Calculations on Ag2ZnSnTeS3 (Cm) with r²SCAN+rVV10 yield a B/G of 3.60, a longitudinal elastic wave velocity (v$_{l}$) of 3.87 km/s, a transverse sound velocity of 1.74 km/s, a mean sound velocity v$_{m}$ of 1.97 km/s, a θ$_{D}$ of 202 K and a lower limit of lattice thermal conductivity of 0.49 W m⁻¹ K⁻¹. Calculations on Nb3Fe8Pt (P3m1) with DFT-r2SCAN (remark: metallic, and in good metals electrons carry most of the heat) yield a B/G of 2.05, a longitudinal elastic wave velocity (v$_{l}$) of 5.42 km/s, a transverse sound velocity of 2.95 km/s, a mean sound velocity v$_{m}$ of 3.29 km/s, a θ$_{D}$ of 412 K and a lower limit of lattice thermal conductivity of 1.1 W m⁻¹ K⁻¹. With r²SCAN+rVV10, we obtain for C$_{10}$H$_{4}$N$_{2}$S$_{4}$ (P2$_{1}$/c) a B/G of 1.85, a longitudinal elastic wave velocity (v$_{l}$) of 3.51 km/s, a transverse sound velocity of 1.97 km/s, a mean sound velocity v$_{m}$ of 2.19 km/s, a θ$_{D}$ of 274 K and a lower limit of lattice thermal conductivity of 0.73 W m⁻¹ K⁻¹. Calculations on monoclinic germanium monoarsenide with r²SCAN+rVV10 yield a B/G of 1.37, a longitudinal elastic wave velocity (v$_{l}$) of 3.60 km/s, a transverse sound velocity of 2.19 km/s, a mean sound velocity v$_{m}$ of 2.42 km/s, a θ$_{D}$ of 251 K and a lower limit of lattice thermal conductivity of 0.54 W m⁻¹ K⁻¹. With DFT-r2SCAN, we obtain for Zn$_{3}$Ag$_{2}$ (I4/mmm) (remark: metallic, and in good metals electrons carry most of the heat) a B/G of 4.31, a longitudinal elastic wave velocity (v$_{l}$) of 3.89 km/s, a transverse sound velocity of 1.64 km/s, a mean sound velocity v$_{m}$ of 1.85 km/s, a θ$_{D}$ of 222 K and a lower limit of lattice thermal conductivity of 0.65 W m⁻¹ K⁻¹. With DFT-r2SCAN, we obtain for Sm3NiSi2 (Pnma) (remark: metallic, and in good metals electrons carry most of the heat) a B/G of 1.76, a longitudinal elastic wave velocity (v$_{l}$) of 4.43 km/s, a transverse sound velocity of 2.52 km/s, a mean sound velocity v$_{m}$ of 2.80 km/s, a θ$_{D}$ of 292 K and a lower limit of lattice thermal conductivity of 0.65 W m⁻¹ K⁻¹. Calculations on Ca6SiBi2 (P-62m) with r²SCAN+rVV10 (remark: metallic, and in good metals electrons carry most of the heat) yield a B/G of 1.48, a longitudinal elastic wave velocity (v$_{l}$) of 4.16 km/s, a transverse sound velocity of 2.48 km/s, a mean sound velocity v$_{m}$ of 2.74 km/s, a θ$_{D}$ of 261 K and a lower limit of lattice thermal conductivity of 0.52 W m⁻¹ K⁻¹. Calculations on Bi$_{2}$AgTi$_{6}$ (P-62m) with DFT-r2SCAN (remark: metallic, and in good metals electrons carry most of the heat) yield a B/G of 2.60, a longitudinal elastic wave velocity (v$_{l}$) of 4.51 km/s, a transverse sound velocity of 2.27 km/s, a mean sound velocity v$_{m}$ of 2.55 km/s, a θ$_{D}$ of 283 K and a lower limit of lattice thermal conductivity of 0.70 W m⁻¹ K⁻¹. With DFT-r2SCAN, we obtain for Ir$_{4}$NiY$_{5}$ (P4/mmm) (remark: metallic, and in good metals electrons carry most of the heat) a B/G of 2.88, a longitudinal elastic wave velocity (v$_{l}$) of 4.15 km/s, a transverse sound velocity of 2.02 km/s, a mean sound velocity v$_{m}$ of 2.27 km/s, a θ$_{D}$ of 250 K and a lower limit of lattice thermal conductivity of 0.62 W m⁻¹ K⁻¹. With DFT-r2SCAN, we obtain for ScLa$_{2}$SbO$_{7}$ (Imma) a B/G of 1.91, a longitudinal elastic wave velocity (v$_{l}$) of 6.84 km/s, a transverse sound velocity of 3.80 km/s, a mean sound velocity v$_{m}$ of 4.23 km/s, a θ$_{D}$ of 524 K and a lower limit of lattice thermal conductivity of 1.4 W m⁻¹ K⁻¹. With DFT-r2SCAN, we obtain for YAuGa6 (P4/mmm) (remark: metallic, and in good metals electrons carry most of the heat) a B/G of 5.25, a longitudinal elastic wave velocity (v$_{l}$) of 3.73 km/s, a transverse sound velocity of 1.45 km/s, a mean sound velocity v$_{m}$ of 1.65 km/s, a θ$_{D}$ of 184 K and a lower limit of lattice thermal conductivity of 0.52 W m⁻¹ K⁻¹. With DFT-r2SCAN, we obtain for RhPt3Bi4 (P2/m) (remark: metallic, and in good metals electrons carry most of the heat) a B/G of 3.47, a longitudinal elastic wave velocity (v$_{l}$) of 3.43 km/s, a transverse sound velocity of 1.57 km/s, a mean sound velocity v$_{m}$ of 1.77 km/s, a θ$_{D}$ of 186 K and a lower limit of lattice thermal conductivity of 0.46 W m⁻¹ K⁻¹. With r²SCAN+rVV10, we obtain for Rb$_{10}$Se$_{4}$S (I4/m) a B/G of 2.52, a longitudinal elastic wave velocity (v$_{l}$) of 2.83 km/s, a transverse sound velocity of 1.44 km/s, a mean sound velocity v$_{m}$ of 1.62 km/s, a θ$_{D}$ of 139 K and a lower limit of lattice thermal conductivity of 0.27 W m⁻¹ K⁻¹. With DFT-r2SCAN, we obtain for BaCl$_{2}$·2H$_{2}$O (P2$_{1}$/c) a B/G of 2.59, a longitudinal elastic wave velocity (v$_{l}$) of 3.93 km/s, a transverse sound velocity of 1.98 km/s, a mean sound velocity v$_{m}$ of 2.22 km/s, a θ$_{D}$ of 272 K and a lower limit of lattice thermal conductivity of 0.74 W m⁻¹ K⁻¹. With r²SCAN+U, we obtain for WTiCa$_{2}$O$_{6}$ (P-1) a B/G of 2.66, a longitudinal elastic wave velocity (v$_{l}$) of 6.93 km/s, a transverse sound velocity of 3.47 km/s, a mean sound velocity v$_{m}$ of 3.89 km/s, a θ$_{D}$ of 510 K and a lower limit of lattice thermal conductivity of 1.5 W m⁻¹ K⁻¹. With DFT-r2SCAN, we obtain for YbNi4P2 (P42/mnm) (remark: metallic, and in good metals electrons carry most of the heat) a B/G of 2.11, a longitudinal elastic wave velocity (v$_{l}$) of 5.67 km/s, a transverse sound velocity of 3.06 km/s, a mean sound velocity v$_{m}$ of 3.41 km/s, a θ$_{D}$ of 437 K and a lower limit of lattice thermal conductivity of 1.2 W m⁻¹ K⁻¹.